compound & space group & system & theory & remark & result \\
\hline
Pb5SnS4Se2 & C2/m & +1.5% uniaxial strain along [010] & DFT (PBE) & doubtful: the gap is so narrow that the bands may be inverted & hole effective mass m$_h$* harmonically averaged over directions 0.126 m_0 \\
InAl3S6 & Cm & - & r2SCAN meta-GGA & - & m$_e$* 0.56 m_0 \\
Al$_2$Mo$_3$Ti$_3$C$_4$ & #156 & ε$_{biax}$ = +1% in the (10$\bar{1}$0) plane & DFT (PBEsol) & - & DOS within ~0.4 eV of E$_F$ 0.446 states/eV per atom \\
ordered Hf$_{0.5}$Zr$_{0.5}$Se$_2$ & #119 & - & LAK & - & calculated lowest direct band-gap energy E$_{dir}$ 1.169 eV \\
AlFe$_3$H & #221 & - & DFT-LDA & - & mean atomic volume 9.3 Å3/atom \\
TaTiSi$_4$ & #12 & ε$_{biax}$ = -0.5% in the (001) plane & DFT (PBEsol) & - & mean atomic volume 14.2 Å3/atom \\
TiSiO4 & P2/c & at 4 GPa & DFT (PBEsol) & - & calculated lowest direct band-gap energy E$_{dir}$ 2.788 eV \\
Al$_3$GaP$_2$As$_2$ & #25 & - & DFT (PBEsol) & - & mean atomic volume 21.7 Å3/atom \\
Mg$_3$Ag$_2$LiY$_3$ & #38 & - & PET-OMAD-S (machine-learned potential) & - & formation energy from the elements -0.07 eV atom⁻¹ \\
GeSe$_2$ & - & freestanding sheet & r2SCAN meta-GGA & - & electron affinity χ 5.72 eV \\
PtPdNi2Ge4 & Pm & -1% biaxial strain in the (001) plane & DFT (PBEsol) & - & mean atomic volume 14.5 Å3/atom \\
Al$_2$RhCo & #123 & - & DFT (PBEsol) & - & volumetric mass density 7.293 g/cm3; ⟨d$_{NN}$⟩ 2.518 Å; lattice parameter a 4.103 Å; lattice constant c 2.918 Å; avg. NN distance at the Co site (8 neighbors) 2.518 Å \\
PbSnO$_2$ & #36 & ε$_{biax}$ = +3% in the (001) plane & rev-vdW-DF2 & - & lattice parameter a 4.938 Å; lattice parameter b 5.295 Å; lattice constant c 11.53 Å; volumetric mass density 7.883 g/cm3; ⟨d$_{NN}$⟩ 2.165 Å; smallest first-neighbour distance of lead 2.291 Å \\
cubic perovskite ZrSrO$_3$ & - & - & HSE06 hybrid DFT & - & calculated band gap 4.91 eV \\
wurtzite AlSb & P63mc & -2.25% biaxial strain in the (10-10) plane & PET-MAD-S 1.6+D3(BJ) (machine-learned potential) & - & min. optical phonon freq. at Γ (imag. as negative) 45.53 cm^-1 \\
Au2CuSn3 & Cm & -2% biaxial strain in the (010) plane & r2SCAN meta-GGA & - & mean atomic volume 21.2 Å3/atom \\
rocksalt LiBr & #225 & external pressure of 1.5 GPa & DFT (PBE) & doubtful & hole effective mass m$_h$* harmonically averaged over directions 1.035 m_0 \\
ordered W$_{0.5}$Mo$_{0.5}$N & #51 & - & DFT-LDA & doubtful: the cells may differ in a second way, such as a distortion that only some of them made, so their differences needn't come from the stated change & DOS within ~0.4 eV of E$_F$ 0.430 states/eV per atom; total-energy difference E − E(ordered Cm) 6.431 meV per atom \\
Ti$_2$CaPbO$_6$ & #123 & external pressure of 1.5 GPa & r2SCAN+rVV10 & - & mean atomic volume 11.6 Å3/atom \\
ordered Ti$_{0.5}$Zr$_{0.5}$S$_2$ & #156 & uniaxial strain ε = -0.75% along [11$\bar{2}$0] & PBE+D3(BJ) & - & lattice parameter a 3.512 Å; lattice constant c 11.45 Å; volumetric mass density 3.648 g/cm3; ⟨d$_{NN}$⟩ 2.483 Å; smallest first-neighbour distance of titanium 2.434 Å; longest center-to-vertex distance in the Ti coordination polyhedron 2.450 Å \\
ZnHg$_2$Cd$_2$Se$_5$ & #44 & - & Stillinger-Weber (force field) & without LO-TO splitting & highest phonon wavenumber at q = 0 (without LO–TO splitting) 303 cm^-1 \\
MnCdTe$_2$ & #8 & uniaxial strain ε = -0.75% along [010] & PW91 & - & largest atomic spin magnetic moment 4.085 μ_B \\
Sn$_3$S$_2$Se$_4$ & #12 & - & PBE+D3(BJ) & - & mean atomic volume 24.5 Å3/atom \\
L10 NiCu & P4/mmm & - & SevenNet-l3i5 (machine-learned potential) & - & mean atomic volume 11.2 Å3/atom \\
cotunnite-type CaH$_2$ & #62 & - & HSE06 hybrid DFT & - & calculated lowest direct band-gap energy E$_{dir}$ 4.915 eV \\
VHf$_2$N$_3$ & #164 & - & WC & doubtful & mean atomic volume 10.5 Å3/atom \\
Hf$_2$SnBaO$_6$ & #25 & ε$_{biax}$ = +1.6% in the (001) plane & DFT (PBEsol) & doubtful & hole effective mass m$_h$* harmonically averaged over directions 1.260 m_0 \\
TiSiC$_2$ & #186 & ε$_{biax}$ = +3% in the (0001) plane & DFT-LDA & - & min. optical phonon freq. at Γ (imag. as negative) 101.8 cm^-1 \\
ZrO$_2$ & #60 & - & optB88-vdW & - & hole effective mass m$_h$* harmonically averaged over directions 2.095 m_0 \\
Zr$_2$SrBaO$_6$ & #123 & - & r2SCAN meta-GGA & - & mean atomic volume 14.6 Å3/atom \\
TaC & #189 & in the unit cell of TaN & r2SCAN meta-GGA & - & DOS within ~0.2 eV of E$_F$ 0.596 states/eV per atom \\
NiAl$_2$ & #71 & - & r2SCAN meta-GGA & - & DOS within ~0.2 eV of E$_F$ 0.259 states/eV per atom; average Fermi velocity 7.745 10⁵ m/s \\